First-principles data

1. gaseous Pt(MeCp)⁻, rearranged, anion of: (methylcyclopentadienyl)platinum: ωB97M-V//ωB97X-D3(BJ) 2S+1 (ground state) 1